First-principles data

* indium monosulfide (P-6m2), +3% biaxial strain in the (0001) plane, other dimensions held: DFT (LDA) lowest zone-center optical phonon frequency (negative if imaginary) 20.43 cm-1
* magnesium hafnium tantalum oxide (MgHfTa$_2$O$_8$) (C2): SevenNet-l3i5 (machine-learned potential) lowest zone-center optical phonon frequency (negative if imaginary) 71.66 cm-1
* MgHg$_3$Se$_2$Te$_2$ (P3m1): PET-OMat-S (machine-learned potential) lowest zone-center optical phonon frequency (negative if imaginary) 12.60 cm-1
* TaNbW2 (P2/m): SevenNet-0 (machine-learned potential) lowest zone-center optical phonon frequency (negative if imaginary) 57.72 cm-1
* SiGe (P3m1), +2.4% uniaxial strain along [11-20]: GFN1-xTB (tight binding) lowest zone-center optical phonon frequency (negative if imaginary) 47.79 cm-1
* Cd$_5$S$_3$SeTe (Imm2): PET-OMat-S+D3(BJ) (machine-learned potential) lowest zone-center optical phonon frequency (negative if imaginary) 25.64 cm-1
* TaSiC$_2$ (P3m1): PET-OMat-S (machine-learned potential) lowest zone-center optical phonon frequency (negative if imaginary) 36.11 cm-1
* intermetallic TiNbRu$_2$ (Fm-3m), at 10 GPa: DFT-r2SCAN lowest zone-center optical phonon frequency (negative if imaginary) 198.8 cm-1
* hafnium zirconium vanadium nitride (Hf$_2$ZrVN$_4$) (Cmmm): PET-OMat-S (machine-learned potential) lowest zone-center optical phonon frequency (negative if imaginary) -41.83 cm-1
* yttrium indium aluminum nitride (Y$_2$InAlN$_4$) (P2/m): DFT-r2SCAN lowest zone-center optical phonon frequency (negative if imaginary) -90.30 cm-1
* ZnSc2O4 (Fd-3m): SevenNet-l3i5 (machine-learned potential) lowest zone-center optical phonon frequency (negative if imaginary) 109.9 cm-1
* chalcopyrite copper indium diselenide (I-42d): SevenNet-l3i5 (machine-learned potential) lowest zone-center optical phonon frequency (negative if imaginary) 54.07 cm-1